In2Al4N3P3 (space group P3m1), iron substitutional on aluminum (Fe(Al)) (site 4 of 4), site fraction 1/12 by PET-OMat-S (machine-learned potential) → substitutional energy 1.8 eV
HfZrSnSe6, platinum substitutional on zirconium (Pt(Zr)) in a sheet, site fraction 1/4 by PET-MAD-S 1.6 (machine-learned potential) → substitutional energy 3.6 eV
Zn2SiO4-V (space group Imma), cobalt substitutional on silicon (Co(Si)), site fraction 1/4 by r2SCAN+rVV10 (remark: doubtful: it includes the strain energy of another functional's geometry) → substitutional energy 6.3 eV
chalcopyrite AgGaSe2, titanium substitutional on gallium (Ti(Ga)), site fraction 1/8 by LDA (remark: doubtful: it includes the strain energy of another functional's geometry) → substitutional energy -0.4 eV
Ge3Sn2SiN8 (space group Pm), Al substituting for Sn (site 1 of 2), 1 in 4 by PET-OMat-S (machine-learned potential) → substitutional energy -2.9 eV
Mn2CoAl (space group F-43m), Ge substituting for Mn (next to 4 Co and 4 Mn), 1 in 16 by r2SCAN → substitutional energy -0.2 eV
kesterite Cu2ZnSnS4, manganese substitutional on zinc (Mn(Zn)), site fraction 1/4 by PET-OMat-S (machine-learned potential) → substitutional energy 0.3 eV
Heusler MnCo2Ge, palladium substitutional on germanium (Pd(Ge)), site fraction 1/8 by SevenNet-l3i5 (machine-learned potential) → substitutional energy 0.7 eV